| Formula | Symmetry | Theory | Result |
|---|---|---|---|
| Zr₁₀C₉ | C2/c | r2SCAN | elastic constant (C11) 409 GPa; elastic constant (C12) 105 GPa; elastic constant (C13) 106 GPa; elastic constant (C22) 413 GPa; elastic constant (C23) 102 GPa; elastic constant (C33) 415 GPa |
| CoZr3S6 | R-3 | r2SCAN | elastic constant (C11) 152 GPa; elastic constant (C12) 34.4 GPa; elastic constant (C13) 32.8 GPa; elastic constant (C33) 111 GPa; elastic constant (C44) 34.3 GPa; elastic constant (C14) -0.5 GPa |